First-principles data

Bi7As (space group R3m) by DFT (PBEsol) => mixing energy relative to Bi and As in the R-3m structure 24.85 meV/atom